BaLa2RuY (P4/mmm) by DFT (r2SCAN) (remark: doubtful) => resistivity times mean free path, ρλ (along c) 22.00 10⁻¹⁶ Ω m²
SrAuZnSi2 (I-4m2) by DFT (r2SCAN) => resistivity times mean free path, ρλ (along c) 21.26 10⁻¹⁶ Ω m²
Pt3SnSr2 (R-3m), lattice fixed to that of Sr2Rh3Sn by DFT-PBEsol => resistivity times mean free path, ρλ (along c) 8.009 10⁻¹⁶ Ω m²
hcp rhodium, P = 8 GPa by DFT (LDA) => resistivity times mean free path, ρλ (along c) 2.575 10⁻¹⁶ Ω m²
La2Ag2SbP (P-6m2) by DFT (r2SCAN) => resistivity times mean free path, ρλ (along c) 21.72 10⁻¹⁶ Ω m²
AlAu (P-3m1), superlattice with 2/2 periodicity by DFT (r2SCAN) => resistivity times mean free path, ρλ (along c) 15.85 10⁻¹⁶ Ω m²
PdAuSn4 (P4/mmm) by DFT-PBEsol => resistivity times mean free path, ρλ (along c) 10.87 10⁻¹⁶ Ω m²
C2SiTa2V (I4mm) by DFT (r2SCAN) => resistivity times mean free path, ρλ (along c) 225.6 10⁻¹⁶ Ω m²